DFT (PBEsol) gives VNbCN (P3m1) a formation energy of -0.8 eV/atom. DFT (PBEsol) predicts that CdGeO3 ilmenite (R-3) has a shear modulus (Hill average) of 55.20 GPa, a Young's modulus (Hill average) of 149.1 GPa, an elastic constant C11 of 304.9 GPa, an elastic constant C12 of 145.4 GPa, an elastic constant C13 of 99.66 GPa and an elastic constant C33 of 227.1 GPa. DFT (PBEsol) gives Sc<sub>4</sub>As<sub>3</sub>P (Pm-3m) a volume of 19 Å³/atom. PET-OMAD-S (machine-learned potential) gives MgZnO<sub>2</sub> (R3m) a shear modulus (Hill average) of 43.17 GPa, a Young's modulus (Hill average) of 116.5 GPa, an elastic constant C11 of 207.1 GPa, an elastic constant C12 of 101.1 GPa, an elastic constant C13 of 83.18 GPa and an elastic constant C33 of 213.7 GPa.